Calculated properties

Compound & Symmetry & System & Method & Remark & Result \\
\hline
ordered Sn$_{0.5}$Ge$_{0.25}$Si$_{0.25}$ & R3m & (11-20) surface plane, 8.6 Å film, hydrogen-capped & PBEsol & - & ionization potential (IP) 4.50 eV \\
HfZrP$_{2}$ICl & - & sheet & PBE & - & ionization potential (IP) 5.56 eV \\
CuSnO$_{2}$ & P4mm & sheet, 3 layers & PBEsol+D3 & - & density of states N(E) averaged over approximately E$_{F}$ ± 0.2 eV 0.339 states/eV per atom \\
CdS & P6$_{3}$mc & (10-10) surface plane, 10.9 Å film & PBE & - & average nearest-neighbor distance 2.487 Å; film thickness measured between the outermost atomic centers 10.23 Å; shortest interatomic contact 2.393 Å \\
Ba2FeNbO6 & P4/mmm & neutral O vacancy (next to 2 Nb), 30-atom cell & PBEsol & not the ground state & mean radial displacement of the defect's first coordination shell (positive outward) 0.143 Å; displacement d$_{max}$ of the most displaced host atom 0.278 Å \\
SnGeSTe & Cm & (010) surface plane, 6.3 Å film & HSE06@PBE & - & calculated band gap E$_{g}$ 0.88 eV \\
Ti4CN3 & C2/m & (010) surface, 4.5 Å film & r2SCAN & - & E$_{vac}$ − E$_{F}$ 3.47 eV \\
Nb$_{4}$CP$_{3}$ & P3m1 & - & PBEsol & - & density of states N(E) averaged over approximately E$_{F}$ ± 0.4 eV 0.489 states/eV per atom \\